Computed values

LiCuGa2Se4 (I-42m, tetragonal) | HSE06 | computed energy band gap 1.60 eV
CoSi (Immm), +3.38% shear strain between [010] and [001] | AM05 | computed energy band gap 0.00 eV
InP (P4/nmm, tetragonal) | HISS | computed energy band gap 0.00 eV [measured: InP (phase not stated): band gap 1.35 eV (p-type layer)]
CaMg2Sb2 (C2/m) | HSE06@PBE | computed energy band gap 1.32 eV
MoPdNi2Ge2 (P4mm, tetragonal), -1% uniaxial strain along [001] | TASK | computed energy band gap 0.00 eV
In2Al2PSb3 (R3m), -3% biaxial strain in the (0001) plane | PBEsol | computed energy band gap 0.00 eV
Hf2SnS2Se4 (P3m1, trigonal), +3% biaxial strain in the (0001) plane | HISS | computed energy band gap 1.56 eV
BaRuIrGe2 (F222, orthorhombic) | PBEsol | computed energy band gap 0.00 eV